| crystal | symmetry | theory | volume per atom [Å3/atom] |
|---|---|---|---|
| orthorhombic Cs2K2ZnAl3Si4 | Cmm2 | r2SCAN | 28 |